Calculated properties

| compound | space group | system | method | remark | result |
|---|---|---|---|---|---|
| Si adatom on MoSi$_{2}$(001) (C11b phase, Si-terminated) | - | ideal cut, lowest-energy termination | PBEsol | the same calculation in r2SCAN missed its lab check on pure metals' adatoms; this ideal face wouldn't be stable in equilibrium | migration energy barrier 0.81 eV |
| dissociation step SiI$_{3}$OCH(CH$_{3}$)$_{2}$(a) → CH$_{3}$CH(CH$_{3}$)O(a) + SiI$_{3}$(a) on the Si-terminated C49-TiSi$_{2}$(021) slab (bulk cell with a < c < b) | - | - | harmonic transition-state theory on rev-vdW-DF2 | this method missed its lab check on barriers; the surface itself rearranges; an adsorbate has partly split; only an estimate, as no saddle converged; further bonds break past the saddle | log10 of the reverse rate constant in s⁻¹ at 300 °C, per site at unit coverages -2.1 |
| SiMe3(NMe2) adsorbed on Ge(100)-(2×1), with one SH and one H on each dimer, and every SH on the same side of the row | - | coverage 0.78 per nm², reacted: SiC5H16N (with H from the surface, unbound) | rev-vdW-DF2//r²SCAN+rVV10 | not checked against measurements; other products may be lower | reactive adsorption energy from the gas (negative if exothermic) -0.77 eV |
| cubic zinc monosulfide | - | Ge substituting for Zn (Ge$_{\mathrm{Zn}}$), charge 0, atom: Zn with 4 S at 2.32 to 2.33 Å, 3.9 Å from the defect | HSE06 ΔSCF on r²SCAN geometries | such values missed their lab check, which had only other elements | Zn 2p binding energy shift with respect to the pristine bulk -0.01 eV |
| In-Ga-O in the amorphous phase (In:Ga at. ratio 3:1) | - | O atom (of a hydroxyl; neighbours In at 2.24 Å (which has 6 O), In at 2.28 Å (5 O), In at 2.33 Å (6 O); H at 1.004 Å; 1.0 Å from the defect) at interstitial H (charge +1; as a hydroxyl; nearest metals In at 2.6 Å, In at 2.6 Å, In at 2.6 Å, In at 2.8 Å and In at 3.2 Å) | r2SCAN | such values missed their lab check; a learned potential made the glass; includes a lasting rearrangement of the glass | electric quadrupole coupling constant C_Q of the O-17 nucleus -3.73 MHz; quadrupole asymmetry parameter η 0.52 |
| reaction Al(N(CH3)2)3I* → Al(N(CH3)2)2I* + N(CH3)2* on Al/Cu-terminated θ-CuAl2(101) | - | - | harmonic transition-state theory on optB88-vdW//rev-vdW-DF2 | the same calculation in rev-vdW-DF2 missed its lab check on barriers | log10 k$_{fwd}$ (s⁻¹) at 200 °C 11.7; log10 k$_{fwd}$ (s⁻¹) at 300 °C 11.9; log10 k$_{fwd}$ (s⁻¹) at 400 °C 12.1; log10 of the reverse rate constant in s⁻¹ at 300 °C, per site at unit coverages 6.0 |
| grain boundary diffusion of Ti in bcc W along the Σ5(310)[001] symmetric tilt boundary | - | - | r2SCAN | this method missed its lab check | E$_{segr}$ vs the solute in its ground-state site in bulk W (<0 = bound) 0.08 eV |
| α-cristobalite SiO2(101) with 4.9 single silanols per nm² | - | C atom (bonded to H, 2 C and Sc; C-C 1.42 to 1.43 Å, C-Sc 2.44 Å) of intact adsorbed Sc(MeCp)3, coverage 0.61 per nm² | r²SCAN+rVV10 | partly dissociated, with a bond stretched by over 18% | interatomic distance between bonded C and H atoms 1.08 Å; height above the topmost non-hydrogen atom of the adsorbate-free surface 1.2 Å |
| antipolar orthorhombic (Pbca) HfO$_{2}$ doped with 6.25 cat.% Sc, charge-compensated by oxygen vacancies on 1.56% of the O sites | - | clamped to the polar phase's (111) plane at 0% biaxial strain, in its own lowest orientation, one quasi-random Hf30Sc2O63 cell | r²SCAN+rVV10 | - | average QTAIM atomic charge of Sc 2.12 e; average QTAIM atomic charge of Hf 2.73 e; average QTAIM atomic charge of O -1.37 e |
| an extra F atom in amorphous Ru70Ta30 | - | mean over cells, no tunneling | r²SCAN + harmonic transition-state theory | not checked against measurements; the glass itself settled at a site, which makes this unsure; a most stable site has a host atom moved to another place, and a lower one may have been missed; an unconverged hop may be higher; for H in metallic glasses such barriers are mostly above the measured ones; a learned potential made the glass; may be off by several orders of magnitude | decimal logarithm of diffusivity D in m²·s⁻¹ at T = 25 °C -40.9; decimal logarithm of diffusivity D in m²·s⁻¹ at T = 100 °C -34.0; decimal logarithm of diffusivity D in m²·s⁻¹ at T = 400 °C -21.9 |
| the aqueous cleavage of the Si-N bond of Si(NHSiH3)F2-NHSiH3 (a cluster model of silicon nitride) by water (helped by NH3) | - | 3 further explicit waters, etchant at 1 mol/L, associative path | LC-ωPBE-D3(BJ)/SMD//B3LYP-D4 | this method missed its lab check; in ωB97M-V/SMD it lies below a neighboring minimum, so is no barrier from that side | free energy of the third activated complex (H transfer) relative to the sum of the individual reactant free energies at 25 °C 5.2 kJ/mol; fourth transition-state free energy with respect to infinitely separated reactants (silicon–nitrogen bond cleavage, 25 °C) 13.1 kJ/mol |
| bare Ta(110) | - | ordered monolayer of the thiol C11H24S (R-SH → RS* + ½ H2, R = undecyl), 5.21 molecules per nm², 2 per cell | optB88-vdW on rev-vdW-DF2 geometries | not checked against measurements; noisy by about 0.05 eV | work function of the unfunctionalized surface 4.99 eV |
| interstitial hydrogen in amorphous indium titanium oxide (In:Ti = 5:1) | - | mean over samples | HSE06 + transition-state theory with r²SCAN prefactors | a learned potential made the glass; the activation energy is too high, to judge by measurements on In-Ga-Zn oxides | log10 of the defect diffusion coefficient in cm²/s at 100 °C, with the Fermi level at the CBM and trapping at charge -1 -18.4; log10 of the defect diffusion coefficient in cm²/s at 200 °C, with the Fermi level at the CBM and trapping at charge -1 -14.8; log10 of the defect diffusion coefficient in cm²/s at 300 °C, with the Fermi level at the CBM and trapping at charge -1 -12.4; log10 of the defect diffusion coefficient in cm²/s at 400 °C, with the Fermi level at the CBM and trapping at charge -1 -10.7 |
| a free-standing (100) film of 6 cation layers cut from polar orthorhombic (Pca21) Hf0.5Zr0.5O2 | - | polar axis c, Hf and Zr in alternate planes, with 1 HF taken up on each face per 26 Å² cell | HSE06 on r²SCAN+rVV10 geometries | not checked against measurements; the bare film is only metastable | total-energy change on adsorption per HF added to the pristine slab (negative if stabilizing) -2.173 eV |
| SiC | P63mc | P on C's site at the Si core of the Frank partial of vacancy type, 4H polytype, Burgers vector 1/4[0001], line along ⟨11-20⟩, fault plane (0001), lowest core structure found, one defect per 12.3 Å of line | r2SCAN | this method missed its lab check in Si | segregation energy to the dislocation with E$_{F}$ at VBM + 0.57 eV, sign chosen so that positive means attraction 2.18 eV; segregation energy to the dislocation with E$_{F}$ at VBM + 1.74 eV, sign chosen so that positive means attraction 2.18 eV |
| HfO$_{2}$/SiO$_{2}$ on strained Si$_{0.75}$Ge$_{0.25}$(001) with the in-plane lattice constant of Si | - | Si atom (bonded to 2 H at 1.48 to 1.50 Å, 1 O at 1.65 Å and 1 Ge at 2.38 Å; bonded to the added H; 0.3 Å into the amorphous SiO2 from the Si0.75Ge0.25/SiO2 interface at the channel's lower face) at interstitial H (charge -1; 1.3 Å into the amorphous SiO2 from the Si0.75Ge0.25/SiO2 interface at the channel's lower face) in a stack | PBEsol ΔSCF on HSE06 geometries | atoms' shifts narrowly missed their lab check; one small model of the interface; the alloy is an ordered stand-in; the frozen core made Si's shifts 12% too large in test molecules | Si 2p core-level shift (CLS) referenced to the same atom in the defect-free cell -0.30 eV; Si 2p chemical shift due to initial-state effects, relative to the same atom in the defect-free system -0.52 eV; ΔE$_{B}$^final(Si 2p), screening term only, vs. the same atom without the defect 0.22 eV |
| In-Ga-Zn oxide (amorphous, 1:4:1 metal atomic ratio) | - | O atom (bonded to 1 In and 2 Ga; 2.50 Å from the defect) at interstitial H (charge -1; as H on metal; nearest metals Ga at 1.8 Å, In at 1.9 Å, Ga at 2.8 Å, Ga at 3.0 Å and Zn at 3.2 Å) | r2SCAN | not checked against measurements; a learned potential made the glass; usually not the lowest form at this charge; without the cell's charged background, about 0.2 eV higher per unit of positive charge; with the core hole its sign may differ | initial-state O 1s core-level binding energy shift relative to the O average in the defect-free film 0.08 eV; ΔE$_{B}$(O 1s, initial state) with respect to the same site in the defect-free cell -0.23 eV |
| In-Ga-O in the amorphous phase (In:Ga at. ratio 2:1) | - | In atom (bonded to 6 O; 2.07 Å from the defect) at an O vacancy (charge +2; the missing O was bonded to 2 In and 1 Ga; nearest metals In at 2.0 Å, In at 2.1 Å, Ga at 2.4 Å, In at 2.9 Å and Ga at 3.4 Å) | r2SCAN | not checked against measurements; a learned potential made the glass; includes a lasting rearrangement of the glass; without the cell's charged background, about 0.2 eV higher per unit of positive charge; with the core hole its sign may differ | initial-state In 1s core-level binding energy shift relative to the In average in the defect-free film -0.04 eV; ΔE$_{B}$(In 1s, initial state) with respect to the same site in the defect-free cell 0.05 eV |
| indium monophosphide | F-43m | ordered substitutional alloy with N occupying 1/8 of the P sites, neutral In8P7N cell of symmetry F-43m, in shear on (111) along [11-2], other stresses relaxed | RPBE | not checked against measurements; earlier instabilities weren't tested | theoretical strength in shear τ$_{th}$ (first local maximum of the Cauchy stress) 4.03 GPa; critical engineering shear strain at the stress peak 31.5 %; change in ideal shear strength relative to the pure host -8.6 % |
| loss of one O atom from adsorbed HCO to the Al/Ru-terminated RuAl(110) surface, leaving CH* and O* | - | - | r²SCAN+rVV10//rev-vdW-DF2 | the same calculation in rev-vdW-DF2 missed its lab check; the slab's lower magnetic state isn't used | activation barrier relative to the adsorbed reactant 0.55 eV |
| sinoite (disilicon dinitride oxide) | - | Co substituting for Si (Co$_{\mathrm{Si}}$), charge -1, spin 2, about C1 symmetry, nucleus: N with 2 Si at 1.68 Å and 1 Co at 1.88 Å, 1.88 Å from the atom with the most spin, mean of 2 alike | r²SCAN on HSE06 geometries | in a test radical the isotropic part was over 25% off the all-electron value | ¹⁴N isotropic hyperfine coupling constant 9.25 MHz; ¹⁴N anisotropic hyperfine constant b (A∥ = a + 2b) -1.34 MHz |
| B diffusion along the coincidence interface of Ru(0001) with Ta-terminated WC-type TaN(0001) | - | matched at 16:13 surface cells, rotated by 13.9°, TaN strained by 2.2% and 2.2% | PBEsol | the same calculation in r2SCAN missed its lab check; an idealized interface | interstitial B migration energy along [2-1-10] 2.76 eV; interstitial B migration energy along [01-10] 2.76 eV |
| clean m-HfO$_{2}$(-111) | - | Cl atom (bonded to Si; one of 3 alike) of intact adsorbed Si2Cl6, coverage 0.76 per nm² | HSE06 ΔSCF on r²SCAN+rVV10 geometries | not checked against measurements; at best metastable, as a reacted form is lower | Cl 2p3/2 XPS chemical shift referenced to the Cl atom bonded to Si in the free Si$_{2}$Cl$_{6}$ molecule -1.70 eV |
| Si-N bond-breaking step in wet etching of SiCN (modeled by the SiF$_{3}$-N(CH$_{3}$)$_{2}$ cluster) by liquid water | - | 3 further explicit waters, in pure water, associative path | LC-ωPBE-D3(BJ)/SMD//B3LYP-D4 | this method missed its lab check | relative Gibbs energy of the pre-reactive complex (25 °C, separated reactants as zero) 23.0 kJ/mol; ΔG of TS1 for Si-O bond formation at 25 °C with respect to the separate reactants 44.8 kJ/mol; free energy of intermediate 1 (adduct) at 25 °C with respect to the separated reactants 22.5 kJ/mol; ΔG of the second intermediate vs. separated reactants (adduct, 25 °C) 28.6 kJ/mol; Gibbs free energy of the third intermediate (adduct) relative to the separated reactants at 25 °C -57.9 kJ/mol; Gibbs energy of the fourth transition state relative to the separated reactants, Si-N breaks and 2 H transfers, 25 °C -9.0 kJ/mol |
| V_O near the orthorhombic HfO$_{2}$(100)/amorphous Al$_{2}$O$_{3}$ interface | - | 1.9 Å into the amorphous Al2O3 from interface 2, at a site bonded to 3 Al | HSE06 | one site in one model; a metastable level; not converged with the cell's size; a lower structure may be missing; this method missed its lab check; includes rebonding | optical (+1 → +2) transition level above the o-HfO$_{2}$ VBM 0.92 eV; Franck-Condon relaxation energy in charge state +2 after the vertical transition from +1 3.56 eV; ΔQ (+2/+1) 17.0 amu^½ Å |
| cubic AlN (100) slab model (rock salt, Fm-3m, 8 cation layers, no substrate) | - | 2×2 cell, with 2 HF taken up on each face per 32 Å² cell | r²SCAN+rVV10 | not checked against measurements; it may have no barrier to the lower form; only metastable | relative change in interlayer spacing from the bulk value for cation layers 1 and 2 (layer 1 at the surface, mean of the two faces) 2.9 %; relative change in interlayer spacing from the bulk value for cation layers 2 and 3 (layer 1 at the surface, mean of the two faces) -0.1 %; relative change in interlayer spacing from the bulk value for cation layers 3 and 4 (layer 1 at the surface, mean of the two faces) 0.1 %; relative change in interlayer spacing from the bulk value for cation layers 4 and 5 (layer 1 at the surface, mean of the two faces) 0.1 % |
| In-Zn-O in the amorphous phase (In:Zn at. ratio 2:1) | - | O atom (bonded to 3 In and 1 Zn; 3.62 Å from the defect) at an O vacancy holding one H (charge +1; as H on metal; the missing O was bonded to 1 In and 2 Zn; nearest metals Zn at 1.9 Å, In at 1.9 Å, Zn at 2.4 Å, In at 3.4 Å and In at 3.5 Å) | r2SCAN | not checked against measurements; a learned potential made the glass; without the cell's charged background, about 0.2 eV higher per unit of positive charge; with the core hole its sign may differ | initial-state O 1s core-level binding energy shift relative to the O average in the defect-free film 0.37 eV; ΔE$_{B}$(O 1s, initial state) with respect to the same site in the defect-free cell -0.02 eV |
| β-gallium sesquioxide | C2/m | S–Fe complex (S$_{\mathrm{O}}$–Fe$_{\mathrm{Ga}}$), charge 0, spin 5/2, on the O site with 3 Ga at a mean 1.91 Å and the Ga site with 6 O at a mean 2.00 Å, about C1 symmetry, nucleus: O with 2 Ga at 1.83 to 1.93 Å and 1 Fe at 1.97 Å, 1.97 Å from the atom with the most spin | r²SCAN on HSE06 geometries | - | quadrupolar coupling constant χ of oxygen-17 4.15 MHz; integrated spin magnetization in the atom's Voronoi volume 0.153 electrons |
| hexagonal zirconium boride | P6/mmm | Fe diffusion by exchange with a vacancy, on Zr's site, paired with a vacancy of Zr | RPBE on r²SCAN geometries | the same calculation in r2SCAN missed its lab check; may not be converged with the cell's size | activation energy for diffusion with a frozen-in vacancy concentration 4.51 eV |
| the gas-phase ligand exchange BH(CH3)2 + SiH4 → BH2CH3 + SiH3CH3 | - | - | CCSD(T)//ωB97X-D3(BJ) | not checked against measurements | molar reaction enthalpy Δ$_{r}$H at T = 298 K 13.9 kJ/mol |
| fivefold site of CrF$_{3}$(01-12) | - | reaction Cr* + 3 F* + 3 Hacac(g) → Cr vacancy + Cr(acac)3(g) + 3 HF(g) at a top Cr atom (originally bonded to 5 F), 1.27 nm² cell | rev-vdW-DF2//r²SCAN+rVV10 | r2SCAN+rVV10 missed its lab check on which materials etch; includes a rearrangement of the surface; its electronic state is in doubt | overall ΔE per removed atom 2.91 eV |
| reaction Ni(CH2CHCH2)(Cp)* → Ni(CH2CCH2)(Cp)* + H* on Si-terminated NiSi2(111) precovered with 5.2 I per nm² | - | 1.15 nm² cell | optB88-vdW//rev-vdW-DF2 | the same calculation in rev-vdW-DF2 missed its lab check on clean surfaces' barriers; any barrier to entering the layer is left out | energy of the activated complex relative to the reactant in the gas phase -0.06 eV |